F adatom on hydroxylated monoclinic ZrO2(001) with 7.5 bridging OH per nm², θ = 0.93 nm⁻² | r2SCAN+rVV10 (remark: a bond of the surface opens) | shortest adsorbate–surface F–Zr distance 2.16 Å